| crystal | system | theory | remark | result |
|---|---|---|---|---|
| reconstructed clean monoclinic HfO2(001) in which each replaced O then gave way to 2 Cl, at 5.7 per nm² | recoil ejection of HfCl from the surface, E_recoil = 10.42 eV applied to HfCl as a whole along the outward surface normal, 2 Hf-O and 3 Hf-Cl surface bonds, Hf 2.26 Å below the topmost atom, 1.06 nm² cell, 0 K, single trajectory, desorbing fragment = kicked atoms and any ligands dragged along, minus those lost | r2SCAN molecular dynamics | may be off, as the trajectory didn't conserve energy well | drag-back force on the escaping fragment at 17.04 fs 5.33 eV/Å; drag-back force on the escaping fragment at 38.04 fs 7.09 eV/Å; drag-back force on the escaping fragment at 63.63 fs 2.47 eV/Å; drag-back force on the escaping fragment at 103.21 fs 2.52 eV/Å; drag-back force on the escaping fragment at 161.8 fs 1.30 eV/Å; drag-back force on the escaping fragment at 239.96 fs 2.47 eV/Å |
| low-cristobalite SiO2(101) (single-silanol coverage: 4.9 nm⁻²) | band of the O-O stretch of OH bonded to Hf and O (one mode per cell) at the reacting site after the step O-HfCl3* + H2O2 → O-HfCl2(OOH)* + HCl (earlier: HfCl4 binds at O-H and loses Cl as HCl), cell area 1.6 nm² | GGA-PBEsol | not checked against measurements; the product may have lower forms; rough, from few k-points | IR intensity per cell summed over both in-plane directions 180 km/mol |